At the PET-OMAD-S (machine-learned potential) level, B2 MgAg (Pm-3m) (+3% uniaxial strain along [110]) shows a strain energy per atom of 3.352 meV/atom and a uniaxial stress (tension positive) of 2.128 GPa.
At the GGA-PBE level, KHAs2O6 (P21/c, #14) (+3.6% biaxial strain in the (100) plane) shows a strain energy per atom of 7.351 meV/atom and an average in-plane stress (tensile positive) of 2.017 GPa.
At the MACE-MPA-0 (machine-learned potential) level, rhodochrosite (MnCO3) (R-3c) (+2% biaxial strain in the (10-10) plane, other dimensions held) shows a strain energy per atom of 5.663 meV/atom and an average in-plane stress (tensile positive) of 3.935 GPa.
At the GGA-PBEsol level, LaYAl2O6 (R32) (+0.8% biaxial strain in the (0001) plane) shows a strain energy per atom of 1.858 meV/atom and an average in-plane stress (tensile positive) of 3.634 GPa.
At the MACE-MPA-0 (machine-learned potential) level, MgCd2Zn3O6 (P3m1, #156) (+1% biaxial strain in the (0001) plane) shows a strain energy per atom of 1.293 meV/atom and an average in-plane stress (tensile positive) of 1.481 GPa.
According to r²SCAN+rVV10, HfSnS2Se2 (P3m1, #156) (-1.5% biaxial strain in the (0001) plane) has a strain energy per atom of 5.739 meV/atom and an average in-plane stress (tensile positive) of -2.526 GPa.
According to PET-OMAD-S (machine-learned potential), ordered In0.8Al0.2Sb (Imm2, #44) (+2.25% shear strain between [100] and [001]) has a strain energy per atom of 1.496 meV/atom and a stress in shear of 0.634 GPa.
According to GGA-PBEsol, Ga2AlP3 (P3m1, #156) (-2.4% uniaxial strain along [1-100]) has a strain energy per atom of 4.868 meV/atom and a uniaxial stress (tension positive) of -3.194 GPa.